Simulation summary

Pb2ZrTiO6 (R3m), Ni on Zr's site
functional: r2SCAN with HSE06 band edges
remark: less sure for a partly filled d or f shell; the host's gap is unsure; this method missed its lab check
transition level above valence band (0/-2): 1.02 eV
transition level below conduction band (0/-2): 2.85 eV
transition level above valence band (-2/-4): 3.30 eV
transition level below conduction band (-2/-4): 0.58 eV

A-type La2O3, tin substituting for lanthanum, total magnetic moment 0 μB for q = -1 and 1 μB for q = -2, metastable configuration at q = -1
functional: r²SCAN
remark: one charge is never the lowest (negative U); one charge would lose its carrier to a band; the host itself traps this carrier about as well; this method missed its lab check
transition level above valence band (-1/-2): 4.25 eV
transition level below conduction band (-1/-2): -0.02 eV

alpha-quartz SiO2 (P3221), Mg on Si's site next to a vacancy of O, net spin 1 μB at charge -1 and 0 μB at charge -2, in a metastable form at charge -2
functional: HISS
remark: this method missed its lab check
transition level above valence band (-1/-2): 6.14 eV
transition level below conduction band (-1/-2): 2.83 eV

HfO2 (Pca21), C on O's site next to La on Hf's site, in its lowest form at each charge
functional: DD-r2SCAN
remark: not checked against measurements
transition level above valence band (+1/0): 3.51 eV
pressure coefficient of the transition level's height above the valence band (+1/0): 5 meV/GPa
pressure coefficient of the transition level's depth below the conduction band (+1/0): 7 meV/GPa